Crystal & Symmetry & Method & Remark & Result \\
\hline
La$_2$TaNbO$_8$ & C2 & GGA-PBEsol & - & arithmetic mean of the Voigt and Reuss shear moduli 60.12 GPa; Hill Young's modulus E$_H$ 157.2 GPa; Poisson's ratio (Voigt–Reuss–Hill average) 0.308; polycrystalline P-wave velocity 5.596 km/s; transverse elastic wave velocity in the polycrystal 2.950 km/s \\
HgGaSbS & R3m & GGA-PBEsol & - & arithmetic mean of the Voigt and Reuss shear moduli 24.02 GPa; Hill Young's modulus E$_H$ 62.57 GPa; c$_{11}$ 87.14 GPa; c$_{12}$ 33.87 GPa; c$_{13}$ 32.18 GPa; c$_{33}$ 106.0 GPa \\
Pd3Cu3Ga2 & Pmmm & PET-OMat-S (machine-learned potential) & - & arithmetic mean of the Voigt and Reuss shear moduli 50.04 GPa; Hill Young's modulus E$_H$ 134.5 GPa; Poisson's ratio (Voigt–Reuss–Hill average) 0.344; polycrystalline P-wave velocity 4.650 km/s; transverse elastic wave velocity in the polycrystal 2.268 km/s; Debye temperature derived from elastic moduli 315.8 K \\
Ag$_5$Cu$_3$ & I4mm & HSE & doubtful & arithmetic mean of the Voigt and Reuss shear moduli 31.83 GPa; Hill Young's modulus E$_H$ 86.27 GPa; Poisson's ratio (Voigt–Reuss–Hill average) 0.355; polycrystalline P-wave velocity 3.823 km/s; transverse elastic wave velocity in the polycrystal 1.812 km/s; Debye temperature derived from elastic moduli 242.7 K \\